formula & space group & functional & result \\
\hline
tetragonal Hf4MoGe3 & I4/mcm, no. 140 & r²SCAN & formation energy from the elements -0.6 eV/atom \\
cubic ScPdZn4 & F-43m, no. 216 & r²SCAN & principal EFG component V_zz at the Sc site 0.00 ×10²¹ V/m²; principal EFG component V_zz at the Pd site 0.00 ×10²¹ V/m²; principal EFG component V_zz at the Zn site -1.90 ×10²¹ V/m²; η_Q(Zn) 0.00; size of the Zn NMR quadrupolar coupling C_Q 5.60 MHz; position of the highest-frequency peak in the zinc NQR spectrum 1.68 MHz \\
monoclinic CaVOS2 & C2/m, no. 12 & r²SCAN & average Bader charge of Ca 1.57 e; average Bader charge of V 1.77 e; average Bader charge of O -1.25 e; average Bader charge of S -1.05 e \\
NiZrS2 & Pnma & r²SCAN & ε_2^inter(0.5 eV) 9.4; ε_2^inter(0.75 eV) 25; ε_2^inter(1 eV) 23; ε_2^inter(1.25 eV) 19; ε_2^inter(1.5 eV) 17; ε_2^inter(2 eV) 12 \\
monoclinic Y6GeTe3S2 & C2/m, no. 12 & r2SCAN+rVV10 & average Bader volume of Y 16.4 Å3; average Bader volume of Ge 34.3 Å3; average Bader volume of Te 39.2 Å3; average Bader volume of S 28.5 Å3 \\
monoclinic C4H6N3NaO6 & P21/c, no. 14 & r2SCAN + spin-orbit coupling & valence-band spin-splitting energy 0.00 meV; VB spin-splitting coefficient α 0.00 eV Å; spin-orbit-induced spin splitting in the conduction band 0.00 meV; spin-splitting parameter α of the conduction band 0.00 eV Å \\
tetragonal Y3MgRh2 & P4/mmm, no. 123 & r²SCAN & ε_2^inter(3 eV) 10; ε_2^inter(5 eV) 9.0 \\
monoclinic Rh6PtSn & C2/m, no. 12 & HSE06 & calculated energy gap 0.0 eV \\
tetragonal Sr3YMg4 & P4/mmm, no. 123 & r²SCAN & calculated energy gap 0.0 eV \\
monoclinic SrNb4O8 & Cm, no. 8 & r²SCAN & intraband plasma frequency 1.79 eV; Fermi velocity v_F (rms) 3.21 ×10⁵ m/s; figure of merit ρ_0λ 52.1 ×10⁻¹⁶ Ω m²; lowest Drude plasma frequency 1.14 eV; max. plasma freq. 2.10 eV; ρλ product along the best axis 38.3 ×10⁻¹⁶ Ω m² \\
tetragonal ZrTa2Tc3 & P4/mmm, no. 123 & r²SCAN & electron occupation of the 4d subshell per zirconium atom 3.1; occupied Zr 4d band centre relative to E_F -2.14 eV; electron occupation of the 5d subshell per tantalum atom 3.8; occupied Ta 5d band centre relative to E_F -2.66 eV; electron occupation of the 4d subshell per technetium atom 6.2; occupied Tc 4d band centre relative to E_F -2.21 eV \\
rhombohedral Ba6RhCuAu2 & R3, no. 146 & r²SCAN & average Bader charge of Ba 1.00 e; average Bader charge of Rh -1.86 e; average Bader charge of Cu -1.25 e; average Bader charge of Au -1.46 e \\